DFT results

According to r2SCAN, CaAs$_{2}$O$_{6}$ (space group P$\bar{3}$1m, trigonal) has a static k value of 9.7.
At the HSE06 level, LaCo$_{2}$In$_{2}$B (space group P4/mmm, tetragonal) (remark: doubtful) shows an atomic volume of 17.8 Å3/atom.
According to r2SCAN, arsenopyrite-type RuAsS has an average distance from the S site to its 4 nearest neighbors of 2.340 angstrom.
At the LDA level, Sc$_{2}$Mg (space group Cmcm, orthorhombic) (remark: doubtful: it includes the strain energy of another functional's geometry) shows a ΔH$_{f}$ of 0.00 eV per atom.
At the r2SCAN+SOC level, Mo$_{2}$InC (space group R3m, rhombohedral) shows a mean density of states in a window of roughly ±0.2 eV centred on E$_{F}$ of 0.555 states/eV per atom and a mean Fermi velocity ⟨v$_{F}$⟩ of 4.543 10⁵ m/s.
At the PET-OMat-S (machine-learned potential) level, ordered HfTa$_{0.5}$Nb$_{0.5}$Si (space group Immm, orthorhombic) shows a highest zone-center phonon frequency of the computed cell of 361.2 cm-1.
At the r2SCAN level, Cd$_{3}$S$_{2}$Se (space group Cmc2$_{1}$, orthorhombic) (remark: without LO-TO splitting) shows a highest-frequency Γ mode without LO–TO splitting of 285 cm-1.
According to r2SCAN, TaRu$_{5}$Si$_{4}$ (space group P4/mmm, tetragonal) (-1.5% biaxial strain parallel to (110)) has an atomic volume of 12.8 Å3/atom.
At the GFN1-xTB (tight binding) level, ordered Sn$_{0.25}$Si$_{0.25}$Ge$_{0.5}$ (space group P3m1, trigonal) (uniaxially strained by +4.5% along [1$\bar{1}$00]) shows a strain energy per atom of 11.43 meV/atom and a uniaxial stress σ (positive in tension) of 3.242 GPa.
At the vdW-DF level, WRu$_{3}$O$_{8}$ (space group Immm, orthorhombic) shows a mean density of states in a window of roughly ±0.4 eV centred on E$_{F}$ of 0.486 states/eV per atom.
At the TASK level, KNa$_{2}$BP$_{2}$ (space group I4/mmm, tetragonal) shows a calculated bandgap of 3.03 eV.
At the r2SCAN level, Mo6Mn4CoPd (space group I4/mmm) (on the lattice of V6Mn4CoPd) (remark: doubtful: the cells may be in different spin or electronic states, so their differences needn't come from the stated change; without LO-TO splitting) shows a highest-frequency Γ mode without LO–TO splitting of 263 cm-1.
According to LDA, BeHgGe$_{2}$P$_{4}$ (space group I$\bar{4}$, tetragonal) has an electron effective mass m* of 0.27 m₀.
At the HSE06 level, K$_{5}$AuO$_{2}$Se (space group P4/mmm, tetragonal) (at the lattice parameters of K$_{5}$AuO$_{2}$Te) (remark: without LO-TO splitting) shows a highest-frequency Γ mode without LO–TO splitting of 587 cm-1.
According to PBEsol, PdAl$_{2}$F$_{6}$ (space group Fm$\bar{3}$m, cubic) (at the lattice parameters of PdTl$_{2}$F$_{6}$) has a lowest zone-center optical phonon frequency (negative if imaginary) of -106.1 cm-1 and a n$_{e}$ − n$_{o}$ of 0.000.
At the PBEsol level, antiperovskite Sc3BIn (space group Pm-3m) shows a mean density of states in a window of roughly ±0.4 eV centred on E$_{F}$ of 1.052 states/eV per atom, a Voigt–Reuss–Hill shear modulus of 57.40 GPa, an E$_{VRH}$ of 139.8 GPa, an elastic constant C$_{11}$ of 169.7 GPa, an elastic constant C$_{12}$ of 39.19 GPa and an elastic constant C$_{44}$ of 52.69 GPa.